crystal	symmetry	case	functional	remark	concentration of defects at which the phonon thermal conductivity at 300 K falls by 10% [per cm³]	concentration of defects at which the phonon thermal conductivity at 300 K falls by 50% [per cm³]
4H-SiC	P63mc	Ag on Si's site, 4H polytype, hexagonal (h) Si site, charge -1, 2 unpaired electrons, no free-carrier scattering, averaged over directions	HSE06 (partly with r2SCAN force constants) + T-matrix and Boltzmann transport	the same calculation in r2SCAN missed its lab check on dopants that give free carriers; the defect's scattering is probably a little low; leaves out scattering by the defect's spin or reorientation; may not be converged in the phonon mesh; rough, as its electronic state depends on the k-points; the force constants are rough	9.3e+17	1.9e+19